Within optB88-vdW//rev-vdW-DF2, CoH(PF3)2 on the mixed aluminum/cobalt-terminated CoAl (110) surface (remark: the same calculation in rev-vdW-DF2 missed its lab check; some starts fell apart, so it may be short-lived) is found to have a formation energy taking Co(s), HF(g), PH3(g) and H2(g) as the reference states of -5.42 eV.
Within r2SCAN+rVV10 on rescaled r2SCAN geometries, one H atom captured by the Ir monovacancy in Ir1 O2 (P4_2/mnm) (hydrogen with 1 O in its first coordination shell) (remark: not checked against measurements) is found to have an interstitial H–vacancy binding energy without zero-point correction (positive = attractive) of 1.92 eV and a zero-point-corrected vacancy binding energy E_bind of interstitial H (ZPE from r2SCAN, positive when binding is favorable) of 1.96 eV.
Within r²SCAN, V_O + H near the interface of a-HfO2 on a-InGaZn4O7 (1.8 Å from interface 1 on the amorphous InGaZn4O7 side) (remark: one site in one model; one charge is only metastable; the glass itself may hold the carrier; the passivant doesn't stay bonded at the defect; includes a wider rearrangement of the stack; the same calculation in HSE06 missed its lab check) is found to have a +3/+1 CTL referenced to the VBM of amorphous InGaZn4O7 of 1.77 eV.
The V_Co-Ag_Co complex in α-Co (most stable configuration on the diffusion path) was studied in RPBE (remark: a rival form or path lies close; this method missed its lab check), where its lowest eigenvalue of the elastic dipole tensor (positive for lattice expansion) equals 2.1 eV, its intermediate eigenvalue of the elastic dipole tensor (positive for lattice expansion) equals 4.5 eV and its largest principal value of the elastic dipole tensor (positive for lattice expansion) equals 7.3 eV.
the RP-type layered perovskite Sr4Ti3O10 ((001) film clamped to the lattice of SrMoO3, space group Aea2, the ideal Ruddlesden-Popper cell's axes a ≤ b, single domain at 0 K and fixed strain) was studied in LDA (remark: the same calculation in r2SCAN+rVV10 missed its lab check; the cell is polar, so this may be a frozen ferroelectric's response), where its effective out-of-plane k value over ±1 MV/cm equals 29.1, its field-induced polarization perpendicular to the film at 1 MV/cm equals 2.49 μC/cm2 and its ESD (1 MV/cm, field normal to film) equals 1.24 J/cm³.
an isolated Nb⁰–Ru⁰ atom pair (classical trajectories on the repulsive branch of the lowest potential curve found, at the stated c.m. energy) was studied in scalar-relativistic LDA (remark: not checked against measurements), where its momentum transfer cross-section σmt at a collision energy of 100 eV equals 4.29 Å², its momentum transfer cross-section σmt at a collision energy of 300 eV equals 2.94 Å², its momentum transfer cross-section σmt at a collision energy of 1000 eV equals 1.74 Å² and its momentum transfer cross-section σmt at a collision energy of 3000 eV equals 0.926 Å².
aqueous-phase scission of the indium–nitrogen bond in In(OH)2(H2O)-NHIn(OH)2(H2O) (a molecular model for InN) by the HF2⁻ ion (explicit solvation by 3 further H2O, 1 mol dm⁻³ etchant, mechanism in which the metal first coordinates the new ligand) was studied in ωB97M-V/C-PCM//B3LYP-D4 (remark: this method missed its lab check; the change with temperature is unreliable; the metal has fewer neighbors than in many solids, so may react far more easily than its film; the metal may hold too few waters; ωB97M-V's barriers on metals are below measured ones; forms with a further bridge, which can be much lower, were left out), where its log10 of the pseudo-first-order Eyring rate constant per bond in s⁻¹ at 80 °C and 1 mol/L etchant equals 1.3.
Within PBEsol on r2SCAN+rVV10 geometries, a free-standing (001) slab of polar orthorhombic (Pca21) Hf0.5Zr0.5O2 with 6 cation layers (polar axis c, Hf and Zr in alternate planes, at +3% biaxial strain, with 1 × (OH⁻ added on the positive face and H⁺ added on the negative face) per 28 Å² cell) (remark: not checked against measurements) is found to have an energy of the bulk counterpart under the same strain above the strain-free bulk P21/c phase of 138.8 meV per cation.